First-principles data

Within GGA-PBE, trigonal Sc2InN3 (No. 164) is found to have a unit cell dimension a of 3.246 Å, a unit cell dimension c of 15.82 Å, a mass density of 5.678 g/cc and a mean NN distance of 2.282 Å. monoclinic GeBiSbTe4 (No. 10) (+1% equibiaxial strain in (100)) was studied in GGA-PBE, where its unit cell dimension a equals 7.448 Å, its b-axis lattice constant equals 4.390 Å, its unit cell dimension c equals 13.80 Å, its mass density equals 6.856 g/cc, its mean NN distance equals 3.003 Å and its shortest Te–X distance (X in the first shell) equals 2.957 Å.